Calculated properties

Compound & Space group & Case & Functional & Remark & Result \\
\hline
CrKNa$_{2}$O$_{4}$ & I$\bar{4}$2m, No. 121 & (100) face, slab thickness = 8.6 Å & r2SCAN+rVV10 & doubtful: it includes the strain energy of another functional's geometry & surface energy 0.64 J/m² \\
fluorite-type AuGa$_{2}$ & - & - & r2SCAN+rVV10 & - & average DOS within approximately ±0.2 eV of the Fermi level 0.293 states/eV per atom; mean Fermi speed 11.60 10⁵ m/s \\